Computed values

| Formula | Space group | System | Functional | Remark | Result |
|---|---|---|---|---|---|
| InPtLi<sub>2</sub> | F-43m, No. 216 | (110)-oriented single crystal, current in the (110) plane at 90° to [1-10], completely diffuse boundary scattering at the surfaces | r2SCAN + a Boltzmann size-effect model | not checked against measurements; its bulk resistivity comes from a calculation that missed its lab check | thin-film resistivity at 295 K (5 nm thick) 18.1 μΩ cm; thin-film resistivity at 295 K (10 nm thick) 13.7 μΩ cm; thin-film resistivity at 295 K (20 nm thick) 11.2 μΩ cm |
| La-substituted wurtzite Al<sub>0.83</sub>Sc<sub>0.17</sub>N (8.33% cation-site substitution) | - | zero pressure, one Al<sub>36</sub>Sc<sub>8</sub>La<sub>4</sub>N<sub>48</sub> SQS | r2SCAN | the same calculation in r2SCAN+rVV10 missed its lab check | optical permittivity perpendicular to c 5.07; optical permittivity along c 5.22 |
| T-phase (P42/nmc) HfO<sub>2</sub> (001) film with 7 layers of metal ions and vacuum on both sides | - | clean slab, indexed to a 3.6 × 3.6 × 5.2 Å bulk cell | one-shot HSE06 on r2SCAN+rVV10 orbitals and geometries | not checked against measurements | surface energy (mean of both faces) 1.3 J/m2; energy relative to the bulk monoclinic (P21/c) phase 458.2 meV per cation; energy of the crystal that it was cut from relative to the bulk monoclinic (P21/c) phase 155.5 meV per cation |
| formation of [Hf(C<sub>3</sub>H<sub>6</sub>NO<sub>2</sub>)(OH)<sub>3</sub>(H<sub>2</sub>O)] from [Hf(OH)<sub>4</sub>(H<sub>2</sub>O)<sub>2</sub>] and C<sub>3</sub>H<sub>7</sub>NO<sub>2</sub> in aqueous solution with release of 2 H<sub>2</sub>O | - | ligand, in any protonation state: L-alaninate | PBE0-D3(BJ)/SMD//B3LYP-D4 with no outer waters | not checked against measurements, and ωB97M-V/SMD's mean absolute error on binding constants is 8.1 log units | log10 of the equilibrium constant at 25 °C 7.2 |
| amorphous In-Ga-Zn oxide (In:Ga:Zn = 1:1:2) | - | Zn atom (neighbours O at 1.90, 1.91 and 2.01 Å; nearest metal Ga at 2.84 Å; 1.97 Å from the defect) at an O vacancy (charge +1; the missing O was bonded to 1 Ga and 2 Zn; nearest metals Ga at 1.8 Å, Zn at 2.0 Å, Zn at 2.4 Å, Zn at 3.5 Å and Zn at 3.7 Å) | r2SCAN | a learned potential made the glass; this form is never the stable one in HSE06 | net s spin on the atom (in its PAW sphere) 0.017 electrons; net p spin on the atom (in its PAW sphere) 0.031 electrons; net d spin on the atom (in its PAW sphere) 0.020 electrons |
| Ru (0001), bare | - | tetrakis(dimethylamido)titanium adsorbed on a full inhibitor layer of butanethiol (bound by BuSH → C4H9S* + ½ H2; 5.7 per nm²), 10 Pa gas pressure, 1.57 nm² cell | transition-state theory on r2SCAN+rVV10 | not checked against measurements; with estimated vibrations | log10 of the equilibrium fractional coverage by the intact molecule, ignoring reactions (250 °C) -9.8 |
| Si<sub>32</sub>C<sub>16</sub>O<sub>48</sub>H<sub>32</sub> supercell representing OSG (SiCOH) with one CH<sub>2</sub> bridge per three oxygen bridges | - | one CO2 molecule, static geometry at the minimum-energy site of one simulation cell, centre 3.02 Å from the closest atom of the guest-free glass, closest contact O···H = 2.64 Å | r2SCAN+rVV10 | the glass is a bond-switching model | harmonic wavenumber of the guest with the glass held still (highest mode) 2410 cm-1; harmonic wavenumber of the guest with the glass held still (2nd highest mode) 1350 cm-1; harmonic wavenumber of the guest with the glass held still (3rd highest mode) 640 cm-1; harmonic wavenumber of the guest with the glass held still (4th highest mode) 640 cm-1; harmonic wavenumber of the guest with the glass held still (5th highest mode) 90 cm-1; harmonic wavenumber of the guest with the glass held still (6th highest mode) 70 cm-1 |
| F adatom layer on RhAl(110) terminated by both Al and Rh atoms | - | periodic surface cell of 1.01 square nanometres | rev-vdW-DF2 | the surface itself rearranges; at best metastable in rev-vdW-DF2; may be far too high, as forms that rebuild the surface were set aside | work function (13.8 per nm²) 7.12 eV; mean Bader charge per adsorbate (13.8 per nm²) -0.86 e; work function (15.8 per nm²) 7.28 eV; mean Bader charge per adsorbate (15.8 per nm²) -0.85 e |